Simulation summary

Crystal, System, Functional, Remark, Result
bare Cu(111), "tricarbonyl(trimethylenemethane)ruthenium adsorbed on a full inhibitor layer of isopropanol (bound by iPrOH → C3H7O* + ½ H2; 3.4 per nm²), 1.48 nm² cell", transition-state theory on optB88-vdW//r²SCAN+rVV10, not checked against measurements; with estimated vibrations, log10 of the molecular desorption rate constant in s⁻¹ at 150 °C 10.9; log10 of the molecular desorption rate constant in s⁻¹ at 250 °C 12.2; log10 of the molecular desorption rate constant in s⁻¹ at 350 °C 13.1
amorphous SiO2 with 4.1 OH per nm², "dicarbonyl(methylcyclopentadienyl)(nitrosyl)molybdenum adsorbed on a full inhibitor layer of (dimethylamino)trimethylsilane (bound by SiMe3(NMe2) + H* → SiC3H9* + C2H7N; 2.8 per nm²), less one molecule per cell,, 1.45 nm² cell, gas at 10 Pa", transition-state theory on ωB97M-V//r²SCAN+rVV10, not checked against measurements; one patch of a glass that a learned potential made; the slab has a lower form; with estimated vibrations, "log10 θ_mol,eq (fractional, non-reactive) at 250 °C -7.3"
amorphous HfO2 with 6.7 OH per nm², "reaction [C5H7O2]* + HfCpCl3 → Cl* + [C5H7O2]Hf(C5H5)Cl2* (HfCpCl3 = trichloro(cyclopentadienyl)hafnium) at a full inhibitor layer of acetylacetone (enol) (bound by Hacac + OH* → C5H7O2* + H2O; 3.3 per nm²), less one molecule per cell,, 1.19 nm² cell, gas at 10 Pa", transition-state theory on HSE06-D3(BJ)//r²SCAN+rVV10, "not checked against measurements; a higher saddle may lie on the way; an unconfirmed saddle; in the adsorbed product the ligand only bridges to the surface; one patch of a glass that a learned potential made; the product can fall back, so it assumes a further step that takes 1 s; with estimated vibrations", "log₁₀ of the net reaction rate per surface site (s⁻¹) at 150 °C, side reactions ignored -7.6; log₁₀ of the net reaction rate per surface site (s⁻¹) at 250 °C, side reactions ignored -8.9; log₁₀ of the net reaction rate per surface site (s⁻¹) at 350 °C, side reactions ignored -9.9"
clean (100)-oriented TiN surface, "bis(cyclopentadienyl)nickel adsorbed on a full inhibitor layer of butanethiol (bound by BuSH → C4H9S* + ½ H2; 5.6 per nm²), less one molecule per cell,, A = 1.78 nm² per cell", rev-vdW-DF2//r²SCAN+rVV10, not checked against measurements; the reference layer relaxed to a lower form, ΔE_ads for the molecularly adsorbed state (negative = stable) -0.41 eV
(2×2)-O/Ru(0001) with 1/4 ML of O at hcp sites, "HfCl4 adsorbed on a full inhibitor layer of aniline (bound by aniline → C6H6N* + ½ H2; 4.0 per nm²), less one molecule per cell,, surface cell area 1.76 nm², p = 10 Pa", transition-state theory on optB88-vdW//r²SCAN+rVV10, not checked against measurements; with estimated vibrations, "log10 θ_mol,eq (fractional, non-reactive) at 250 °C 0.0"
bare TiSi2 (C54) (001), "reaction Mo(PhEt)2 → C16H19Mo* + H* (by C-H scission; Mo(PhEt)2 = bis(ethylbenzene)molybdenum), A = 1.57 nm² per cell", rev-vdW-DF2//r²SCAN+rVV10, r2SCAN+rVV10 missed its lab check on barriers; a higher saddle may lie on the way; a structure isn't fully relaxed; crowded by its periodic images; the slab has a lower form, transition-state energy relative to the separated reactants -2.26 eV
amorphous MoO3 with 4.1 × 10¹⁴ OH/cm² (model of Mo native oxide), "reaction O-H* + MoCl5 → O-MoCl4* + HCl at a full inhibitor layer of bis(dimethylamino)dimethylsilane (bound by SiMe2(NMe2)2 + H* → SiC4H12N* + C2H7N; 2.0 per nm²), A = 1.46 nm² per cell", optB88-vdW//r²SCAN+rVV10, not checked against measurements; one patch of a glass that a learned potential made, reaction energy from the separated reactants to the adsorbed products -0.91 eV; overall energy change of reaction from isolated reactants to isolated products -0.57 eV
"hydroxylated monoclinic ZrO2(-111), with 4.5 bridging OH per nm², carrying the product of O-H* + Ru(cymene)(chd) → O-Ru(cymene)(chd·H)*", "reaction Ru(cymene)(chd·H)* + H2 → RuH(cymene)* + chd·H2, surface cell area 1.33 nm², p = 10 Pa", transition-state theory on HSE06-D3(BJ)//r²SCAN+rVV10, not checked against measurements; a lower path may exist, "log₁₀ of the net reaction rate per surface site (s⁻¹) at 150 °C, side reactions ignored -8.6; log₁₀ of the net reaction rate per surface site (s⁻¹) at 250 °C, side reactions ignored -5.5; log₁₀ of the net reaction rate per surface site (s⁻¹) at 350 °C, side reactions ignored -3.4; log₁₀ of the net reaction rate per surface site (s⁻¹) at 450 °C, side reactions ignored -2.1"
"OH-terminated wz-CoO(0001), 5.7 bridge-bonded OH per nm², a model for cobalt's native oxide", "reaction Ru(PhEt)(Et-chd) → C16H21Ru* + H* (by C-H scission, and then H2O leaves to the gas, taking the surface's OH with it; Ru(PhEt)(Et-chd) = (1-ethyl-1,4-cyclohexadiene)(ethylbenzene)ruthenium), A = 1.40 nm² per cell", rev-vdW-DF2//r²SCAN+rVV10, r2SCAN+rVV10 missed its lab check on barriers; a lower path may exist; crowded by its periodic images; this method nearly closes the oxide's gap, "ETS − EIS, with the adsorbed state as initial state (IS) 1.24 eV"
clean Ta(110) surface, "reaction SiMe3(NMe2) → C5H14NSi* + H* (by C-H scission; SiMe3(NMe2) = (dimethylamino)trimethylsilane), surface cell area 1.23 nm², p = 10 Pa", transition-state theory on rev-vdW-DF2//r²SCAN+rVV10, this method missed its lab check on sticking probabilities, "log₁₀ of the net reaction rate per surface site (s⁻¹) at 150 °C, side reactions ignored 4.0; log₁₀ of the net reaction rate per surface site (s⁻¹) at 250 °C, side reactions ignored 2.9; log₁₀ of the net reaction rate per surface site (s⁻¹) at 350 °C, side reactions ignored 2.0; log₁₀ of the net reaction rate per surface site (s⁻¹) at 450 °C, side reactions ignored 1.4"
"4H-SiC(0001), with one H on each top Si atom", "reaction Si-H* + Hf(MeCp)2Me(OMe) → Si-Hf(MeCp)2(OMe)* + CH4 (Hf(MeCp)2Me(OMe) = methoxo(methyl)bis(methylcyclopentadienyl)hafnium), 0.98 nm² cell", rev-vdW-DF2//r²SCAN+rVV10, r2SCAN+rVV10 missed its lab check on barriers; a lower path may exist; on the hexagonally stacked one of this polytype's two terraces, "ETS − EIS, with the adsorbed state as initial state (IS) 2.18 eV; transition-state energy relative to the separated reactants 1.59 eV"
"β-Si3N4(0001) with 6.0 OH and 6.0 NH per nm², carrying the product of O-H* + Ru(cymene)(chd) → O-Ru(cymene)(chd·H)*", "reaction Ru(cymene)(chd·H)* + H2 → Ru(chd·H)(H2)* + cymene, 1.50 nm² cell", optB88-vdW//r²SCAN+rVV10, not checked against measurements; the slab has a lower form, overall energy change of reaction from isolated reactants to isolated products 1.25 eV